First-principles data

r2SCAN run on lithium calcium neptunium nitride LiCa2NpN4 [I4/mmm] finished: mean Bader basin volume (Li) = 3.7 Å³, mean Bader basin volume (Ca) = 11.8 Å³, mean Bader basin volume (Np) = 14.7 Å³, mean Bader basin volume (N) = 16.5 Å³
r²SCAN+U run on monoclinic tungsten violet oxide finished: mean Bader basin volume (W) = 9.3 Å³, mean Bader basin volume (O) = 14.0 Å³
r²SCAN+rVV10 run on AgBrS3 [P-1] finished: mean Bader basin volume (Ag) = 21.3 Å³, mean Bader basin volume (S) = 25.0 Å³, mean Bader basin volume (Br) = 31.6 Å³
r2SCAN run on Ca2Au4AlSi3 [P-4m2] finished: mean Bader basin volume (Ca) = 13.7 Å³, mean Bader basin volume (Au) = 26.6 Å³, mean Bader basin volume (Al) = 8.1 Å³, mean Bader basin volume (Si) = 16.2 Å³
r2SCAN run on Cu3S2F2 [P21/c] finished: mean Bader basin volume (Cu) = 12.2 Å³, mean Bader basin volume (S) = 22.4 Å³, mean Bader basin volume (F) = 13.5 Å³
r2SCAN run on yttrium platinum indium germanide Y7Pt5In6Ge3 [P-6] finished: mean Bader basin volume (Y) = 16.0 Å³, mean Bader basin volume (Pt) = 26.9 Å³, mean Bader basin volume (In) = 24.8 Å³, mean Bader basin volume (Ge) = 22.9 Å³
r²SCAN+rVV10 run on Magnus' green salt (dichlorodiammineplatinum(II)) finished: mean Bader basin volume (Pt) = 18.1 Å³, mean Bader basin volume (N) = 12.7 Å³, mean Bader basin volume (H) = 3.6 Å³, mean Bader basin volume (Cl) = 29.9 Å³
r²SCAN+U+rVV10 run on Mn2VBr6 [C2/m] finished: mean Bader basin volume (Mn) = 12.1 Å³, mean Bader basin volume (V) = 12.2 Å³, mean Bader basin volume (Br) = 33.6 Å³